First-principles data

compound & system & method & remark & energy of the crystal that it was cut from relative to the bulk monoclinic (P21/c) phase [meV per cation] \\
\hline
freestanding (201)-oriented antipolar Pbca HfO$_2$ thin film with a thickness of 3 cation layers & 10.0 x 5.2 x 5.0 Å reference cell for hkl, uncovered surfaces & PBEsol on r²SCAN+rVV10 geometries & not checked against measurements & 42.3 \\